Computed values

| formula | symmetry | theory | result |
|---|---|---|---|
| Cs4PtP2 | R-3m, No. 166 | r²SCAN+rVV10 | electron density of states mass 1.7 m_e; effective density of conduction states at 300 K 5.4e+19 per cm³; distance to the next conduction band of its spin 0.16 eV; hole mass 3.9 m_e; hole density of states mass 4.1 m_e; effective density of valence states at 300 K 2.1e+20 per cm³ |
| Na2(SH)Br | P2_1/m, No. 11 | r2SCAN | electron density of states mass 0.35 m_e; effective density of conduction states at 300 K 5.2e+18 per cm³; distance to the next conduction band 1.34 eV; hole mass 1.9 m_e; hole density of states mass 3.5 m_e; effective density of valence states at 300 K 1.7e+20 per cm³ |
| FeCr2SeS3 | Imm2 | r2SCAN | electron density of states mass 6.4 m_e; effective density of conduction states at 300 K 4e+20 per cm³; distance to the next conduction band of its spin 0.00 eV; distance to the conduction bottom of the other spin 0.44 eV; hole mass 4.0 m_e; hole density of states mass 7.0 m_e |
| RbLiMg2Cl6 | C2/c, No. 15 | r²SCAN+rVV10 | electron density of states mass 0.49 m_e; effective density of conduction states at 300 K 8.5e+18 per cm³; distance to the next conduction band 1.26 eV; hole mass 16 m_e; hole density of states mass 11 m_e; effective density of valence states at 300 K 9.1e+20 per cm³ |
| (C6H10N2)Cl2 | P-1, No. 2 | r²SCAN+rVV10 | electron density of states mass 4.6 m_e; effective density of conduction states at 300 K 2.5e+20 per cm³; distance to the next conduction band 0.17 eV; hole mass 2.1 m_e; hole density of states mass 3.0 m_e; effective density of valence states at 300 K 1.3e+20 per cm³ |
| NpOCl4 | I4/m | r²SCAN+rVV10 | electron density of states mass 12 m_e; effective density of conduction states at 300 K 1.1e+21 per cm³; distance to the next conduction band of its spin 0.00 eV; hole mass 4.2 m_e; hole density of states mass 6.7 m_e; effective density of valence states at 300 K 4.3e+20 per cm³ |
| Rb2HgSnBr6 | R-3, No. 148 | r²SCAN+rVV10 | electron density of states mass 0.59 m_e; effective density of conduction states at 300 K 1.1e+19 per cm³; distance to the next conduction band 3.12 eV; hole mass 0.56 m_e; hole density of states mass 3.0 m_e; effective density of valence states at 300 K 1.3e+20 per cm³ |
| MnIn2HfO6 | R3, No. 146 | r²SCAN+U | electron density of states mass 0.33 m_e; effective density of conduction states at 300 K 4.7e+18 per cm³; distance to the next conduction band of its spin 1.76 eV; hole mass 14 m_e; hole density of states mass 14 m_e; effective density of valence states at 300 K 1.3e+21 per cm³ |
| Rb2DyBiSe4 | P2/m | r²SCAN+rVV10 | electron density of states mass 0.48 m_e; effective density of conduction states at 300 K 8.4e+18 per cm³; distance to the next conduction band 0.62 eV; hole mass 0.87 m_e; hole density of states mass 1.7 m_e; effective density of valence states at 300 K 5.7e+19 per cm³ |
| LiBa2AlO4 | P2_1/m, No. 11 | r2SCAN | electron density of states mass 1.2 m_e; effective density of conduction states at 300 K 3.1e+19 per cm³; distance to the next conduction band 0.47 eV; hole mass 5.3 m_e; hole density of states mass 6.3 m_e; effective density of valence states at 300 K 3.9e+20 per cm³ |
| Ba3SbAs | P2_1/c, No. 14 | r²SCAN+rVV10 | electron density of states mass 1.9 m_e; effective density of conduction states at 300 K 6.7e+19 per cm³; distance to the next conduction band 0.00 eV; hole mass 1.9 m_e; hole density of states mass 5.3 m_e; effective density of valence states at 300 K 3.1e+20 per cm³ |
| CsTlZnF4 | P2_1/m, No. 11 | r2SCAN | electron density of states mass 1.8 m_e; effective density of conduction states at 300 K 5.9e+19 per cm³; distance to the next conduction band 0.52 eV; hole mass 4.9 m_e; hole density of states mass 9.6 m_e; effective density of valence states at 300 K 7.5e+20 per cm³ |